(112̄3)-oriented CdAl₄Sb₄S surface [R3m, no. 160] | r2SCAN+rVV10 (remark: may be polar) | surface formation energy: 0.80 J m-2
Zr2TiSnO8 [P2], (11-1) surface | r²SCAN | surface formation energy: 1.28 J m-2